DFT results

- trigonal RbLiSb₂O₆ (P3̄1m): r2SCAN+rVV10 ΔEf -1.85 eV/atom
- orthorhombic NOCl (Pnma): HSE06+D3 ΔEf 0.03 eV/atom
- CsYCd3Te5 (R3m): DFT-r2SCAN ΔEf -1.00 eV/atom
- Gd2RhIr (Fm-3m): DFT-r2SCAN ΔEf -0.79 eV/atom
- monoclinic MnO₂ (C2/m): r2SCAN+U ΔEf -1.81 eV/atom; vs experimental value: MnO2 (pyrolusite, P42/mnm): formation enthalpy = -124.2 kcal/mol, or -1.795 eV/atom (298 K)
- cubic La₄Ir₃ (I4̄3d): DFT-PBE ΔEf -0.67 eV/atom
- AgIn5Po8 (P-4): r2SCAN+rVV10 ΔEf -0.24 eV/atom
- orthorhombic Cs₄TaS₄I (Pmc2₁): DFT-r2SCAN ΔEf -1.55 eV/atom